Sn3CoSc in Cmmm | r2SCAN | L* (CIELAB colour) 77 | CIELAB a* (+ red, − green) 3 | CIELAB b* -1 | C* 3